1. H-transfer step from adsorbed CH3C(CH)C(CH2)CH2 to the Ru(10-15) surface, CH3C(CH)C(CH2)CH2* → CH3C(C)C(CH2)CH2* + H*: harmonic transition-state theory on RPBE//rev-vdW-DF2 log10 of the forward rate constant in s⁻¹ at 200 °C 10.8, log10 of the forward rate constant in s⁻¹ at 300 °C 11.3, log10 of the forward rate constant in s⁻¹ at 400 °C 11.6, log10(k_rev/s⁻¹) at 300 °C, per site at unit coverages 5.6
2. SiI3(ads) → SiI2(ads) + I(ads) on Si-terminated tetragonal MoSi2(112): harmonic transition-state theory on RPBE//rev-vdW-DF2 log10 of the forward rate constant in s⁻¹ at 200 °C 8.6, log10 of the forward rate constant in s⁻¹ at 300 °C 9.4, log10 of the forward rate constant in s⁻¹ at 400 °C 10.0
3. O-transfer step from adsorbed PF2O to the Rh(211) surface, PF2O* → PF2* + O*: harmonic transition-state theory on RPBE//rev-vdW-DF2 log10 of the forward rate constant in s⁻¹ at 200 °C 2.8, log10 of the forward rate constant in s⁻¹ at 300 °C 4.6, log10 of the forward rate constant in s⁻¹ at 400 °C 5.8, log10(k_rev/s⁻¹) at 300 °C, per site at unit coverages 4.3
4. the reaction Co(CH3CH(CH3)NCHCHNC(CH3)CH3)(iPr-dad)* → Co(iPr-dad)* + CH3CH(CH3)NCHCHNC(CH3)CH3* on Al/Co-terminated CoAl(110), iPr-dad: 1,4-diisopropyl-1,4-diazabutadiene: harmonic transition-state theory on RPBE//rev-vdW-DF2 (remark: the program warned about an electronic state; the barrier may be far too high, as the path may not begin at the reactant's lowest pose) log10 of the forward rate constant in s⁻¹ at 200 °C 1.6, log10 of the forward rate constant in s⁻¹ at 300 °C 3.6, log10 of the forward rate constant in s⁻¹ at 400 °C 5.0
5. MoO2(C2H5)Cl* + H* → MoO2Cl* + C2H6* step on the (110) surface of Mo: harmonic transition-state theory on r2SCAN+rVV10//rev-vdW-DF2 (remark: the same calculation in rev-vdW-DF2 missed its lab check on barriers; further bonds break past the saddle) log10 of the forward rate constant in s⁻¹ at 200 °C, per site at unit coverages -1.7, log10 of the forward rate constant in s⁻¹ at 300 °C, per site at unit coverages 1.1, log10 of the forward rate constant in s⁻¹ at 400 °C, per site at unit coverages 3.0, log10(k_rev/s⁻¹) at 300 °C, per site at unit coverages 4.7
6. dissociation of Al(N(CH3)2)Cl* into Al(N(CH3)2)* and Cl* on Al/Rh-terminated RhAl(110): harmonic transition-state theory on optB88-vdW//rev-vdW-DF2 (remark: the same calculation in rev-vdW-DF2 missed its lab check on barriers) log10 of the forward rate constant in s⁻¹ at 200 °C 6.2, log10 of the forward rate constant in s⁻¹ at 300 °C 7.6, log10 of the forward rate constant in s⁻¹ at 400 °C 8.5, log10(k_rev/s⁻¹) at 300 °C, per site at unit coverages 11.2
7. reaction Al(CH3)3* → Al(CH3)2* + CH3* on Al-terminated RuAl(100) precovered with 2.8 CH3 per nm², in-plane cell area 1.07 nm²: harmonic transition-state theory on rev-vdW-DF2 (remark: this method missed its lab check on clean surfaces' barriers; may be too fast, as any rise to the separated fragments isn't counted) log10 of the forward rate constant in s⁻¹ at 200 °C 3.1, log10 of the forward rate constant in s⁻¹ at 300 °C 4.9, log10 of the forward rate constant in s⁻¹ at 400 °C 6.2, decadic logarithm of the reactive sticking coefficient at 300 °C in the absence of blocking by the layer -0.8
8. elementary step SiF3CH3* → SiF2CH3* + F* at the Ni/Si-terminated (111) surface of NiSi: harmonic transition-state theory on optB88-vdW//rev-vdW-DF2 (remark: the same calculation in rev-vdW-DF2 missed its lab check on barriers) log10 of the forward rate constant in s⁻¹ at 200 °C 2.1, log10 of the forward rate constant in s⁻¹ at 300 °C 3.7, log10 of the forward rate constant in s⁻¹ at 400 °C 4.8, log10(k_rev/s⁻¹) at 300 °C, per site at unit coverages -3.2, base-10 logarithm of the reactive sticking coefficient at 300 °C -8.5
9. decomposition of surface-bound CCCC to 2 surface-bound C2 fragments on aluminum/scandium-terminated Al3Sc(111): harmonic transition-state theory on RPBE//rev-vdW-DF2 log10 of the forward rate constant in s⁻¹ at 200 °C 1.6, log10 of the forward rate constant in s⁻¹ at 300 °C 3.6, log10 of the forward rate constant in s⁻¹ at 400 °C 5.0
10. NH2NH* fragmentation step giving NH2* + NH* on an Ir(111) slab: harmonic transition-state theory on r2SCAN+rVV10//rev-vdW-DF2 (remark: the same calculation in rev-vdW-DF2 missed its lab check on barriers) log10 of the forward rate constant in s⁻¹ at 200 °C 6.4, log10 of the forward rate constant in s⁻¹ at 300 °C 7.7, log10 of the forward rate constant in s⁻¹ at 400 °C 8.6, log10(k_rev/s⁻¹) at 300 °C, per site at unit coverages -2.8
11. the reaction TiCl2* + H* → TiCl* + HCl* on N/Ti-terminated TiN(100): harmonic transition-state theory on optB88-vdW//rev-vdW-DF2 (remark: the same calculation in rev-vdW-DF2 missed its lab check on barriers; the saddle is only one stage's, and another may be higher; freeing the products takes more than this barrier; DFT didn't follow the whole path; a reactant or product has no intact minimum) log10 of the forward rate constant in s⁻¹ at 200 °C, per site at unit coverages -16.0, log10 of the forward rate constant in s⁻¹ at 300 °C, per site at unit coverages -10.6, log10 of the forward rate constant in s⁻¹ at 400 °C, per site at unit coverages -6.9
12. Al(CH3CH(CH2)CH3)3Cl* decomposition to Al(CH3CH(CH2)CH3)3* + Cl* on the Al termination of Al3Ta(110): harmonic transition-state theory on rev-vdW-DF2 (remark: this method missed its lab check on barriers) log10 of the forward rate constant in s⁻¹ at 200 °C 8.0, log10 of the forward rate constant in s⁻¹ at 300 °C 8.9, log10 of the forward rate constant in s⁻¹ at 400 °C 9.6, log10(k_rev/s⁻¹) at 300 °C, per site at unit coverages 10.6
13. surface step SiI2OC(CH3)(CHC(CH3)(O))* → SiIOC(CH3)(CHC(CH3)(O))* + I* on the Co/Si-terminated CoSi(100) surface: harmonic transition-state theory on optB88-vdW//rev-vdW-DF2 (remark: the same calculation in rev-vdW-DF2 missed its lab check on barriers; an adsorbate has partly split; only an estimate, as no saddle converged) log10 of the forward rate constant in s⁻¹ at 200 °C 11.2, log10 of the forward rate constant in s⁻¹ at 300 °C 11.4, log10 of the forward rate constant in s⁻¹ at 400 °C 11.5
14. reaction TaCp(NH)(CO)* → TaCp(CO)* + NH* on N-terminated ε-TaN(10-11): harmonic transition-state theory on optB88-vdW//rev-vdW-DF2 (remark: the same calculation in rev-vdW-DF2 missed its lab check on barriers; the saddle has no imaginary mode on a rigid slab; the barrier may be too low, as DFT didn't follow the whole path) log10 of the forward rate constant in s⁻¹ at 200 °C 9.3, log10 of the forward rate constant in s⁻¹ at 300 °C 9.9, log10 of the forward rate constant in s⁻¹ at 400 °C 10.4, log10(k_rev/s⁻¹) at 300 °C, per site at unit coverages 4.2
15. the reaction NH2* + O* → NH* + OH* on Si-terminated C54-TiSi2(111): harmonic transition-state theory on optB88-vdW//rev-vdW-DF2 (remark: the same calculation in rev-vdW-DF2 missed its lab check on barriers; the surface itself rearranges) log10 of the forward rate constant in s⁻¹ at 200 °C, per site at unit coverages 4.6, log10 of the forward rate constant in s⁻¹ at 300 °C, per site at unit coverages 6.0, log10 of the forward rate constant in s⁻¹ at 400 °C, per site at unit coverages 7.0, log10(k_rev/s⁻¹) at 300 °C, per site at unit coverages 10.8
16. reaction CO* → C* + O* on Si-terminated PtSi(011) (axes b < a < c): harmonic transition-state theory on rev-vdW-DF2 (remark: this method missed its lab check on barriers; the surface itself rearranges; a much lower path may exist) log10 of the forward rate constant in s⁻¹ at 200 °C -11.6, log10 of the forward rate constant in s⁻¹ at 300 °C -7.5, log10 of the forward rate constant in s⁻¹ at 400 °C -4.7, log10(k_rev/s⁻¹) at 300 °C, per site at unit coverages 1.3, base-10 logarithm of the reactive sticking coefficient at 300 °C -17.8